cerium zirconate pyrochlore
functional: r2SCAN+U
Js: 0.15 T

Tl3GdP2S8 (P21)
functional: r2SCAN+rVV10
Js: 0.23 T